* zinc oxide (ZnO), nearest-neighbor Va_Zn–Mg_Zn pair, charge -1, spin 1/2, about Cs symmetry, nucleus: Zn with 4 O at 1.93 to 2.00 Å, 2.0 Å from the atom with the most spin, mean of 2 alike: DD-PBE0 on HSE06 geometries ⁶⁷Zn quadrupolar coupling constant C_Q 17.7 MHz, net spin within the atom's Voronoi cell 0.005 electrons
* Co/1H-WSe2 free-standing monolayer with one Se2 double vacancy, both Se atoms of a column removed (one Co atom), at the relaxed adatom position: r2SCAN+rVV10 (remark: this method missed its lab check) absolute out-of-plane displacement from the sheet mid-plane 1.84 Å